Calculated properties

At the r2SCAN level, Mg14CuBi [P-6m2] shows a DOS within ~0.4 eV of E<sub>F</sub> of 0.358 states/eV per atom.